DFT results

formula	case	theory	remark	oxygen-17 quadrupolar coupling C_Q [MHz]
low-density amorphous InGaZnO4 (4.75 g/cm³)	O atom (bonded to 3 Ga; 2.81 Å from the defect) at an O vacancy (charge 0; the missing O was bonded to 1 Ga and 2 Zn; nearest metals Ga at 1.5 Å, Zn at 1.7 Å, Zn at 2.8 Å, In at 3.1 Å and Ga at 3.6 Å)	LAK on r2SCAN geometries	such values missed their lab check; a learned potential made the glass	5.06